Calculated properties

- Zn$_4$Se$_3$Te (space group P3m1): Stillinger-Weber (force field) c$_{44}$ 24.74 GPa, VRH Poisson's ratio 0.316, polycrystalline longitudinal elastic wave velocity v$_l$ 4.704 km/s, aggregate shear-wave velocity V$_S$ 2.442 km/s, θ$_D$ from elastic constants 281.0 K